Simulation summary

Formula; System; Method; Remark; Result
gas-phase reaction Ti(iPr)(OMe)3 → Ti(OMe)3 + iPr; -; a collision-limit estimate on PBE0-D3(BJ); not checked against measurements; "upper-limit estimate of log10(k_∞ / s⁻¹) at T = 200 °C -0.4; upper-limit estimate of log10(k_∞ / s⁻¹) at T = 300 °C 3.4; upper-limit estimate of log10(k_∞ / s⁻¹) at T = 400 °C 6.1"
CH3F on Rh(211); -; optB88-vdW//rev-vdW-DF2; the same calculation in rev-vdW-DF2 missed its lab check on binding energies; "harmonic Gibbs free energy of adsorption at 10 Pa and 200 °C 0.61 eV; harmonic Gibbs free energy of adsorption at 10 Pa and 300 °C 0.80 eV; harmonic Gibbs free energy of adsorption at 10 Pa and 400 °C 0.99 eV"
clean 2×2-reconstructed AlN(0001) with aluminum adatoms; "reaction SiH4(g) → SiH3* + H* (dissociative adsorption; SiH3 goes to the Al adatom and H to the Al rest atom) at an adatom and the nearest rest atom (bare Al and bare Al), A_cell = 1.00 nm²"; rev-vdW-DF2//r²SCAN+rVV10; not checked against measurements; adsorption energy E_ads of the reactant (negative = exothermic) -0.53 eV
B substituting for one Al atom at a depth of 5.8 Å in Al-terminated RuAl(100); -; RPBE on rescaled rev-vdW-DF2 geometries; the same calculation in rev-vdW-DF2 missed its lab check on pure metals; B-on-Al defect formation energy E_f (chemical potentials: gas-phase BH3 − 3/2 H2 for B, elemental solid for Al) 1.28 eV
low-density amorphous structure of InGaZnO4 at 5.53 grams per cubic centimetre; "O atom (bonded to 2 In and 1 Zn; 3.08 Å from the defect) at an O vacancy holding one H (charge +1; as H on metal; the missing O was bonded to 3 In and 1 Ga; nearest metals Ga at 1.9 Å, In at 2.2 Å, In at 2.4 Å, In at 2.6 Å and Zn at 3.3 Å)"; HSE06 on r²SCAN geometries; "such values missed their lab check; a learned potential made the glass; includes a lasting rearrangement of the glass"; ¹⁷O quadrupolar coupling constant C_Q 4.56 MHz
initially bare Cu(111), after adsorbing 4.6 S per nm²; 0.66 nm² cell; rev-vdW-DF2//r²SCAN+rVV10; r2SCAN+rVV10 missed its lab check on level shifts; "E_vac − E_F 5.66 eV; Φ(modified) − Φ(unmodified) 0.60 eV"
pair of neutral Ar and Mn atoms in vacuum; spin treatment: unrestricted, state: lowest found; scalar-relativistic CCSD(T); unlike r2SCAN's; number of excess majority-spin electrons at a distance of 1.5 Å 5
H-passivated Si(001)-2×1, except at the reaction site, with a single subsurface Ge atom just below that site; reaction Si2H6(g) → SiH3* + SiH3* (dissociative adsorption) at the two atoms of one dimer (bare Si and bare Si), in-plane supercell area 2.36 nm²; transition-state theory on ωB97M-V//r²SCAN+rVV10 with a CCSD(T) cluster correction; r2SCAN+rVV10 missed its lab check on barriers; "log10 of the number of barrier crossings per second per free site from the gas at 1 Torr, 400 °C 0.5; log10 of the number of barrier crossings per second per free site from the gas at 1 Torr, 600 °C 0.8; log10 of the number of barrier crossings per second per free site from the gas at 1 Torr, 800 °C 1.0; log10 of the number of barrier crossings per second per free site from the gas at 1 Torr, 1000 °C 1.2; log10 of the surface reaction rate constant in s⁻¹, starting from the adsorbed state, at 400 °C 8.3; log10 of the surface reaction rate constant in s⁻¹, starting from the adsorbed state, at 600 °C 9.2"